Compound  Space group  Case  Theory  Remark  Result
TiN/Al$_{0.67}$Sc$_{0.33}$N/TiN stack in short circuit ((0001)-oriented wurtzite film, Ti-terminated (111) electrodes)  -  8 cation planes thick, ordered alloy with zigzag chains of the rarer cation, rock-salt TiN strained to fit the film, abrupt single-domain model, with Hf in place of all the outermost cations at its top interface, polarized toward the top interface  PBEsol on r2SCAN+rVV10 geometries  not checked against measurements; the electrode is strained by up to 5.6%  internal electric field along the film normal (positive along the polarization) 1.9 MV/cm
wurtzite GaN  P63mc  Mg on Ga's site next to Zn on Ga's site, charge -1, spin 1/2, about C1 symmetry, nucleus: N with 2 Ga at 1.92 to 1.93 Å, 1 Zn at 2.06 Å and 1 Mg at 2.10 Å, with the most spin  HSE06  -  isotropic part of the nitrogen-14 hyperfine tensor 19.9 MHz; dipolar hyperfine coupling T of ¹⁴N (A∥ = A$_{iso}$ + 2T) 29.5 MHz; ¹⁴N quadrupole coupling constant e²qQ/h 4.30 MHz; η$_Q$ 0.40; atomic spin population (Voronoi partitioning) 0.623 electrons; l = 0 projected spin population in the atom's PAW sphere 0.015 electrons
short-circuited W(110)/Hf$_{0.5}$Zr$_{0.5}$O$_2$(001)/W(110) capacitor with a polar Pca2_1 film  -  8 cation planes thick, ordered alloy, bcc W strained to fit the film, abrupt single-domain model, polarization counted from cubic fluorite, with Hf in place of all the outermost cations at its top interface, at the top electrode  TASK on r2SCAN+rVV10 geometries  the same calculation in r2SCAN+rVV10 missed its lab check; includes any change in the interface's bonding  change in electron barrier height on polarisation reversal (pointing away from the electrode minus towards it) -0.52 eV
CN adlayer on Al-terminated NiAl(100)  -  1.0 nm² of surface per periodic cell  optB88-vdW//rev-vdW-DF2  not checked against measurements  adsorbate formation energy, averaged over all adsorbates at 9.0/nm², with respect to CH$_4$(g), NH$_3$(g) and H$_2$(g) 2.00 eV
(111) face of bare rhodium  -  ordered monolayer of the carboxylic acid C13H10O2 (R-COOH → RCOO* + ½ H2, R = biphenyl-4-yl), coverage 3.22 molecules nm⁻², 1 per surface cell  rev-vdW-DF2  this kind of calculation missed its lab check; such changes were mostly too negative  work function change upon coating -1.42 eV
monoclinic HfO$_2$  P2$_1$/c, No. 14  C$_{\mathrm{O}}$–In$_{\mathrm{Hf}}$, most favourable atomic arrangement for each defect charge  DD-r2SCAN  the pair may not be bound; not checked against measurements  lowest eigenvalue of the elastic dipole tensor in charge state -3, with the Fermi level at the VBM (positive for lattice expansion) 12.2 eV; middle eigenvalue of the elastic dipole tensor, charge state -3, E$_F$ at the valence band maximum (positive for lattice expansion) 17.7 eV; largest elastic dipole eigenvalue at charge -3, Fermi energy at the valence-band maximum (positive if the lattice expands) 30.2 eV
gaseous Sn(CH3)2(OH)2  -  -  ωB97X-D3(BJ)  -  total dipole moment 1.39 D
H-passivated Ge(111) surface with one H bonded to each top-layer Ge  -  band of the symmetric Mo-O stretch of O bonded to Mo (one mode per cell) at the reacting site after the step Ge-H* + MoO2Cl2 → Ge-MoO2Cl* + HCl, cell covering 1.2 square nanometres  rev-vdW-DF2  the product may have lower forms  mean length of the bonds involved in the stretch 1.700 Å
the aqueous cleavage of the Ge-O bond of Ge(OH)3-OGe(OH)3 (a cluster model of GeO2) by OH⁻  -  4 further explicit waters, etchant at 1 mol/L, associative path  PBE0-D3(BJ)/SMD//B3LYP-D4  this method missed its lab check  Gibbs free energy barrier at 25 °C (largest rise from the reactants or any preceding minimum) 32.8 kJ/mol; log10 of the Eyring rate constant per bond (s⁻¹) at 25 °C and 1 M etchant 7.0
clean (0001) surface of ruthenium  -  band of the antisymmetric Mo-F stretch of F bonded to Mo and Ru (the higher in wavenumber of 2 such; one mode per cell) at the reacting site after the step MoF6 → MoF5* + F*, cell covering 1.0 square nanometres  PBEsol  the product may have lower forms  mean length of the bonds involved in the stretch 1.996 Å
hydroxylated α-Al2O3(0001), with 15.3 bridging OH per nm²  -  reaction O-H* + NbF5 → O-NbF4* + HF (first ligand exchange), 1.37 nm² cell  transition-state theory on r2SCAN+rVV10  this method missed its lab check on barriers; other bonds change too  base-10 log of the elementary-step rate constant, in s⁻¹, from the adsorbed initial state at 100 °C 3.8; base-10 log of the elementary-step rate constant, in s⁻¹, from the adsorbed initial state at 200 °C 5.5; base-10 log of the elementary-step rate constant, in s⁻¹, from the adsorbed initial state at 300 °C 6.5; base-10 log of the elementary-step rate constant, in s⁻¹, from the adsorbed initial state at 400 °C 7.3
HfSiO4  I41/amd  Ti on Hf's site next to interstitial H, charge 0, C1 symmetry, local vibrational mode: the highest of 3, mainly a stretch of O-H  r2SCAN  -  deuterium isotopic shift Δν in the harmonic approximation (D substituted for the defect H) -926.0 cm-1; H/D wavenumber ratio in the harmonic approximation on deuteration of the defect 1.374; change in harmonic vibrational frequency on ¹⁸O labelling of one ¹⁶O lying 0.98 Å from the H of the defect -10.8 cm-1